Simulation summary

1. β-N4Si3 (P6_3/m, no. 176), carbon substitutional on nitrogen neighboring a germanium substitutional on silicon (C_N–Ge_Si), global-minimum configuration found for each charge state: DD-r2SCAN (remark: not checked against measurements) Ω_rel at q = 0 7.8 Å^3
2. wurtzite GaN (P63mc), Ca on Ga's site next to Ca on Ga's site, in its lowest form at each charge: r2SCAN meta-GGA (remark: not checked against measurements) relaxation volume ΔV_rel of the -1 charge state, Fermi energy at the valence band edge 21.9 Å^3, trace of the relaxation volume tensor for q = -1, E_F at the CBM 16.2 Å^3, strain derivative of the defect formation energy, dE_f/dε, for biaxial tension in the (001) plane, q = -1, E_F at the VBM -488 meV/%, dE_f/dε for uniaxial stress ∥ [100] (ε > 0 in tension, q = -1, E_F = E_VBM, min. over orientations) -167 meV/%, maximum strain derivative of the defect formation energy over orientations, uniaxial tension along [100], charge state -1, Fermi level at the VBM -164 meV/%
3. Ge, substitutional boron dopant neighboring the lithium interstitial (B_Ge–Li_i), global-minimum configuration found for each charge state: r2SCAN meta-GGA Ω_rel at q = 0 -14.3 Å^3, strain derivative of the formation energy in charge state 0 under tensile biaxial strain in the (001) plane 84 meV/%, dE_f/dε for uniaxial stress ∥ [110] (ε > 0 in tension, q = 0, min. over orientations) 36 meV/%, strain derivative of the defect formation energy for uniaxial stress along [110] (tensile strain positive), charge state 0, maximum over defect orientations 46 meV/%
4. rhombohedral LaAlO3 (R-3c), interstitial Ge, in the lowest form on its migration path: HSE06 hybrid DFT (remark: rough, as the host's stress is far from linear; a rival form or path lies close; not checked against measurements) relaxation volume ΔV_rel of the +4 charge state, Fermi energy at the valence band edge 21.8 Å^3, trace of the relaxation volume tensor for q = +4, E_F at the CBM 16.0 Å^3
5. GaP, nickel substitutional on gallium (Ni_Ga), global-minimum configuration found for each charge state: r2SCAN meta-GGA (remark: the spin is unsure; not checked against measurements) Ω_rel at q = 0 -7.0 Å^3, strain derivative of the formation energy in charge state 0 under tensile biaxial strain in the (001) plane 44 meV/%, ∂E_form/∂ε for [110] uniaxial loading with free lateral relaxation, tensile strain positive, charge 0 22 meV/%
6. 4H-CSi, magnesium substitutional on silicon neighboring an oxygen substitutional on carbon (Mg_Si–O_C), global-minimum configuration found for each charge state: DD-r2SCAN (remark: not checked against measurements) relaxation volume ΔV_rel of the -1 charge state, Fermi energy at the valence band edge 7.2 Å^3, trace of the relaxation volume tensor for q = -1, E_F at the CBM 6.8 Å^3, strain derivative of the defect formation energy, dE_f/dε, for biaxial tension in the (001) plane, q = -1, E_F at the VBM -109 meV/%, dE_f/dε for uniaxial stress ∥ [100] (ε > 0 in tension, q = -1, E_F = E_VBM, min. over orientations) -53 meV/%, maximum strain derivative of the defect formation energy over orientations, uniaxial tension along [100], charge state -1, Fermi level at the VBM -24 meV/%
7. α-quartz GeO2, aluminum substitutional on germanium neighboring a nitrogen substitutional on oxygen (Al_Ge–N_O), global-minimum configuration found for each charge state: HSE06 hybrid DFT (remark: not checked against measurements) Ω_rel at q = 0 10.2 Å^3
8. monoclinic O2Zr (P2_1/c, no. 14), chlorine substitutional on oxygen neighboring an yttrium substitutional on zirconium (Cl_O–Y_Zr), global-minimum configuration found for each charge state: r2SCAN meta-GGA (remark: not checked against measurements) Ω_rel at q = 0 7.8 Å^3, strain derivative of the formation energy in charge state 0 under tensile biaxial strain in the (001) plane -340 meV/%, ∂E_form/∂ε for [100] uniaxial loading with free lateral relaxation, tensile strain positive, charge 0 -33 meV/%
9. AlN, beryllium substitutional on aluminum neighboring a germanium substitutional on aluminum (Be_Al–Ge_Al), global-minimum configuration found for each charge state: HSE06 hybrid DFT (remark: the pair may not be bound; not checked against measurements) relaxation volume ΔV_rel of the -2 charge state, Fermi energy at the valence band edge 5.4 Å^3, trace of the relaxation volume tensor for q = -2, E_F at the CBM -8.6 Å^3, strain derivative of the defect formation energy, dE_f/dε, for biaxial tension in the (001) plane, q = -2, E_F at the VBM -176 meV/%, slope of defect formation energy vs. tensile strain, uniaxial stress along [100], charge -2, Fermi level at the valence band edge -62 meV/%
10. beta-Ga2O3, lithium substitutional on gallium neighboring a titanium substitutional on gallium (Li_Ga–Ti_Ga), global-minimum configuration found for each charge state: DD-r2SCAN (remark: not checked against measurements) relaxation volume ΔV_rel of the +1 charge state, Fermi energy at the valence band edge 4.8 Å^3, trace of the relaxation volume tensor for q = +1, E_F at the CBM 12.0 Å^3
11. Si2N2O (Cmc21), Al on Si's site next to B on Si's site, in its lowest form at each charge: HSE06 hybrid DFT (remark: not checked against measurements) relaxation volume ΔV_rel of the +1 charge state, Fermi energy at the valence band edge -4.7 Å^3, trace of the relaxation volume tensor for q = +1, E_F at the CBM 4.6 Å^3
12. bixbyite In2O3, nitrogen substitutional on oxygen neighboring a titanium substitutional on indium (N_O–Ti_In), global-minimum configuration found for each charge state: DD-r2SCAN (remark: not checked against measurements) Ω_rel at q = 0 -6.1 Å^3, lower bound over defect orientations of the formation energy change per unit tensile biaxial strain in the (001) plane, defect charge 0 61 meV/%, maximum dE_f/dε over defect orientations for biaxial tensile strain in the (001) plane, charge state 0 76 meV/%, dE_f/dε for uniaxial stress ∥ [110] (ε > 0 in tension, q = 0, min. over orientations) 18 meV/%, strain derivative of the defect formation energy for uniaxial stress along [110] (tensile strain positive), charge state 0, maximum over defect orientations 30 meV/%
13. alpha-quartz O2Si, magnesium substitutional on silicon neighboring a sulfur substitutional on oxygen (Mg_Si–S_O), global-minimum configuration found for each charge state: DD-r2SCAN (remark: not checked against measurements) Ω_rel at q = 0 11.1 Å^3, strain derivative of the formation energy in charge state 0 under tensile biaxial strain in the (001) plane -6 meV/%, dE_f/dε for uniaxial stress ∥ [100] (ε > 0 in tension, q = 0, min. over orientations) -75 meV/%, strain derivative of the defect formation energy for uniaxial stress along [100] (tensile strain positive), charge state 0, maximum over defect orientations 47 meV/%
14. θ-Al2O3, hafnium substitutional on aluminum neighboring a hafnium substitutional on aluminum (Hf_Al–Hf_Al), global-minimum configuration found for each charge state: r2SCAN meta-GGA (remark: not checked against measurements) Ω_rel at q = 0 20.9 Å^3, strain derivative of the formation energy in charge state 0 under tensile biaxial strain in the (001) plane -432 meV/%, ∂E_form/∂ε for [100] uniaxial loading with free lateral relaxation, tensile strain positive, charge 0 -52 meV/%
15. monoclinic HfO2, carbon substitutional on oxygen neighboring a tungsten substitutional on hafnium (C_O–W_Hf), global-minimum configuration found for each charge state: HSE06 hybrid DFT (remark: not checked against measurements) relaxation volume ΔV_rel of the -1 charge state, Fermi energy at the valence band edge 2.8 Å^3, trace of the relaxation volume tensor for q = -1, E_F at the CBM 2.7 Å^3
16. zincblende SZn, beryllium substitutional on zinc neighboring a zinc-site vacancy (Be_Zn–V_Zn), in the lowest-energy configuration along its migration path: DFT (PBEsol) (remark: not checked against measurements) relaxation volume ΔV_rel of the -2 charge state, Fermi energy at the valence band edge -21.6 Å^3, trace of the relaxation volume tensor for q = -2, E_F at the CBM -39.1 Å^3
17. zinc-blende GaAs (F-43m), Zn on Ga's site next to a vacancy of As, in its lowest form at each charge: DD-r2SCAN relaxation volume ΔV_rel of the +2 charge state, Fermi energy at the valence band edge 19.6 Å^3, trace of the relaxation volume tensor for q = +2, E_F at the CBM 56.1 Å^3, strain derivative of the defect formation energy, dE_f/dε, for biaxial tension in the (001) plane, q = +2, E_F at the VBM -105 meV/%, dE_f/dε for uniaxial stress ∥ [110] (ε > 0 in tension, q = +2, E_F = E_VBM, min. over orientations) -61 meV/%, maximum strain derivative of the defect formation energy over orientations, uniaxial tension along [110], charge state +2, Fermi level at the VBM -42 meV/%
18. CuAu-I ordered In0.5Ga0.5As, beryllium substitutional on gallium neighboring an arsenic-site vacancy (Be_Ga–V_As), ordered alloy, lowest-energy configuration for each charge state: HSE06 hybrid DFT (remark: not checked against measurements) relaxation volume ΔV_rel of the +2 charge state, Fermi energy at the valence band edge 12.8 Å^3, trace of the relaxation volume tensor for q = +2, E_F at the CBM 46.1 Å^3, strain derivative of the defect formation energy, dE_f/dε, for biaxial tension in the (001) plane, q = +2, E_F at the VBM -125 meV/%, formation energy change per unit tensile strain under uniaxial stress along [100] (tetragonal axes), lowest value over orientations, q = +2, E_F at the valence band maximum -101 meV/%, max. dE_f/dε over orientations (uniaxial stress ∥ [100], tetragonal cell, tensile ε > 0, q = +2, E_F = E_VBM) -21 meV/%
19. AlAs, beryllium substitutional on aluminum neighboring a beryllium substitutional on aluminum (Be_Al–Be_Al), global-minimum configuration found for each charge state: HSEsol (remark: not checked against measurements) relaxation volume ΔV_rel of the -1 charge state, Fermi energy at the valence band edge -21.2 Å^3, trace of the relaxation volume tensor for q = -1, E_F at the CBM -18.0 Å^3, (dE_f/dε_∥)_min over orientations, (001) biaxial strain, tension positive, q = -1, E_F = E_VBM 97 meV/%, maximum dE_f/dε over defect orientations for biaxial tensile strain in the (001) plane, q = -1, E_F at the VBM 122 meV/%, dE_f/dε for uniaxial stress ∥ [110] (ε > 0 in tension, q = -1, E_F = E_VBM, min. over orientations) 32 meV/%, maximum strain derivative of the defect formation energy over orientations, uniaxial tension along [110], charge state -1, Fermi level at the VBM 85 meV/%
20. cuprite Cu2O, nitrogen interstitial (N_i), in the lowest-energy configuration along its migration path: r2SCAN meta-GGA (remark: a rival form or path lies close; not checked against measurements) relaxation volume ΔV_rel of the +1 charge state, Fermi energy at the valence band edge 1.9 Å^3, trace of the relaxation volume tensor for q = +1, E_F at the CBM 4.8 Å^3
21. cubic O3Sc2, nitrogen substitutional on oxygen neighboring the hydrogen interstitial (N_O–H_i), global-minimum configuration found for each charge state: HSE06 hybrid DFT (remark: the pair may not be bound; not checked against measurements) relaxation volume ΔV_rel of the -2 charge state, Fermi energy at the valence band edge 7.6 Å^3, trace of the relaxation volume tensor for q = -2, E_F at the CBM 5.0 Å^3, (dE_f/dε_∥)_min over orientations, (001) biaxial strain, tension positive, q = -2, E_F = E_VBM -101 meV/%, maximum dE_f/dε over defect orientations for biaxial tensile strain in the (001) plane, q = -2, E_F at the VBM -96 meV/%, dE_f/dε for uniaxial stress ∥ [110] (ε > 0 in tension, q = -2, E_F = E_VBM, min. over orientations) -55 meV/%, maximum strain derivative of the defect formation energy over orientations, uniaxial tension along [110], charge state -2, Fermi level at the VBM -18 meV/%
22. fluorite CaF2, zinc substitutional on calcium neighboring a calcium-site vacancy (Zn_Ca–V_Ca), in the lowest-energy configuration along its migration path: HSE06 hybrid DFT (remark: a rival form or path lies close; not checked against measurements) relaxation volume ΔV_rel of the -2 charge state, Fermi energy at the valence band edge 13.3 Å^3, trace of the relaxation volume tensor for q = -2, E_F at the CBM -11.1 Å^3
23. cubic O3Y2, calcium substitutional on yttrium neighboring a zirconium substitutional on yttrium (Ca_Y–Zr_Y), global-minimum configuration found for each charge state: r2SCAN meta-GGA (remark: not checked against measurements) relaxation volume ΔV_rel of the -1 charge state, Fermi energy at the valence band edge -2.6 Å^3, trace of the relaxation volume tensor for q = -1, E_F at the CBM -6.9 Å^3
24. InP, helium interstitial (He_i), in the lowest-energy configuration along its migration path: r2SCAN meta-GGA (remark: a rival form or path lies close; this method missed its lab check) Ω_rel at q = 0 4.0 Å^3
25. NTa2 (P-31m, no. 162), argon interstitial (Ar_i), a further low-energy site, Ar surrounded by 6 Ta and 8 N, offset 2.16 Å from the closest undisplaced Ta position: r2SCAN meta-GGA (remark: rough, from a coarse k-mesh) Ω_rel 15.7 Å^3
26. hexagonal La2O3, strontium substitutional on lanthanum neighboring an oxygen-site vacancy (Sr_La–V_O), global-minimum configuration found for each charge state: HSE06 hybrid DFT (remark: not checked against measurements) relaxation volume ΔV_rel of the +1 charge state, Fermi energy at the valence band edge 1.7 Å^3, trace of the relaxation volume tensor for q = +1, E_F at the CBM 2.5 Å^3, strain derivative of the defect formation energy, dE_f/dε, for biaxial tension in the (001) plane, q = +1, E_F at the VBM -17 meV/%, slope of defect formation energy vs. tensile strain, uniaxial stress along [100], charge +1, Fermi level at the valence band edge -3 meV/%
27. C2SiTi3 (P6_3/mmc, no. 194), oxygen trapped by the titanium vacancy, lowest-energy Ti site, O coordinated by 3 Ti, one Si atom moved from its own sublattice to the Ti sublattice: r2SCAN meta-GGA (remark: rough, from a coarse k-mesh) Ω_rel -0.2 Å^3
28. OZn, silver substitutional on zinc neighboring an oxygen-site vacancy (Ag_Zn–V_O), global-minimum configuration found for each charge state: HSE06 hybrid DFT (remark: not checked against measurements) relaxation volume ΔV_rel of the +1 charge state, Fermi energy at the valence band edge 13.2 Å^3, trace of the relaxation volume tensor for q = +1, E_F at the CBM 15.8 Å^3, strain derivative of the defect formation energy, dE_f/dε, for biaxial tension in the (001) plane, q = +1, E_F at the VBM -133 meV/%, dE_f/dε for uniaxial stress ∥ [100] (ε > 0 in tension, q = +1, E_F = E_VBM, min. over orientations) -51 meV/%, maximum strain derivative of the defect formation energy over orientations, uniaxial tension along [100], charge state +1, Fermi level at the VBM -31 meV/%
29. c-BN, titanium substitutional on boron (Ti_B), global-minimum configuration found for each charge state: r2SCAN meta-GGA (remark: not checked against measurements) relaxation volume ΔV_rel of the +1 charge state, Fermi energy at the valence band edge 11.5 Å^3, trace of the relaxation volume tensor for q = +1, E_F at the CBM 12.0 Å^3, strain derivative of the defect formation energy, dE_f/dε, for biaxial tension in the (001) plane, q = +1, E_F at the VBM -440 meV/%, slope of defect formation energy vs. tensile strain, uniaxial stress along [110], charge +1, Fermi level at the valence band edge -222 meV/%
30. GaSb, scandium substitutional on gallium (Sc_Ga), global-minimum configuration found for each charge state: HSE06 hybrid DFT (remark: not checked against measurements) Ω_rel at q = 0 15.2 Å^3, strain derivative of the formation energy in charge state 0 under tensile biaxial strain in the (001) plane -59 meV/%, ∂E_form/∂ε for [110] uniaxial loading with free lateral relaxation, tensile strain positive, charge 0 -28 meV/%
31. NTa (P-62m, no. 189), sulfur interstitial (S_i), competing low-energy geometry, S_N plus the kicked-out N in an off-lattice position, S coordination: 5 Ta + 3 N, d(S–nearest ideal N site) = 0.20 Å: r2SCAN meta-GGA (remark: rough, from a coarse k-mesh) Ω_rel 16.9 Å^3
32. rutile O2Sn, niobium substitutional on tin neighboring a zinc substitutional on tin (Nb_Sn–Zn_Sn), global-minimum configuration found for each charge state: HSE06 hybrid DFT (remark: not checked against measurements) Ω_rel at q = 0 0.4 Å^3